First-principles data

La2ScZn (space group P4mm) / LDA / density of states within about 0.2 eV of the Fermi level: 1.346 states/eV per atom / mean Fermi velocity: 2.528 10⁵ m/s
Hf2RhZn (space group P4/mmm) / PBEsol / bulk modulus: 154 GPa
Sr4FeCo3N8 (space group Cm) / PBEsol / density of states within about 0.4 eV of the Fermi level: 0.611 states/eV per atom / energy of mixing from SrFeN2 and SrCoN2 in the Cmce structure: -6.150 meV/atom
B2PbSe4 (space group I422), Bi_Se center, substitution level 1/16 / PBEsol / substitution energy: 2.51 eV
Mo3Ti (space group P21/m), (010)-oriented surface, d_slab = 4.4 Å / vdW-DF2 (remark: doubtful: it includes the strain energy of another functional's geometry) / surface energy: 2.21 J/m²
CrFeNbTa (space group P4mm), (110)-oriented surface, d_slab = 4.3 Å / r2SCAN / net moment: 0.72 μB per atom
HgF2 (space group Fm-3m), (110) surface, 21.5 Å film / r2SCAN / electron affinity: 6.10 eV
tetragonal BaO2 (space group I4/mmm), Si_O center, substitution level 1/16 / TM / net spin moment of the cell: 2 μB / largest spin moment on one atom: 0.391 μB
MoN3Y (space group Cmcm) / HSE06 / energy of formation: -0.92 eV per atom
In5AlN5As (space group P1), Cd substituting for In (site 3 of 5), 1 in 10 / r2SCAN+D3(BJ) / density of states within about 0.4 eV of the Fermi level: 0.056 states/eV per atom
TaNbN2 (space group P-62m), (10-10) surface, 14.6 Å film / PBEsol / surface energy: 3.33 J/m²
Co4Ge2Hf2Si2Ta (space group Imm2) / PET-OMat-S (machine-learned potential) / bulk modulus: 182 GPa